Computed values

| compound | system | method | remark | Bader charge of W (ground state) [e] | Bader charge of W (with the core hole, counting its charge) [e] |
|---|---|---|---|---|---|
| pristine W(110) | surface W atom (bonded to 10 W, and to C of the adsorbate; level with the adsorbate-free surface's top heavy atom) beside intact adsorbed Ta(NMe2)5, coverage = 0.88/nm2 | r2SCAN on r2SCAN+rVV10 geometries | partly dissociated, with a bond stretched by over 18%; at best metastable, as a reacted form is lower | 0.05 | -0.53 |